Simulation summary

β-Si3N4, substitutional carbon impurity at the silicon site paired with a substitutional titanium impurity at the silicon site, charge -3, spin 1/2, about C1 symmetry, nucleus: Ti with 4 N at 1.91 to 2.07 Å, part of the defect and with the most spin | hybrid DFT (HSE06) (remark: transition-metal guests' couplings missed their lab check; the orbital term is left out, and may be large) | dipolar hyperfine constant T for ⁴⁷Ti (A∥ = a_iso + 2T) 15.6 MHz
rutile GeO2 [P42/mnm], Al on Ge's site next to N on O's site, charge +4, C1 symmetry, local vibrational mode: the highest of 4 found about its light atoms | DFT (r2SCAN) (remark: its lab check passed, but had no case like this; the defect has a further local mode, which wasn't calculated; further local modes may be missing) | mode frequency (harmonic) 1258 cm-1 | ν̃_harm (¹⁴N → ¹⁵N at the defect's N) 1237 cm-1 | harmonic LVM frequency with one ¹⁶O located 1.26 Å from the defect N replaced by ¹⁸O 1237 cm-1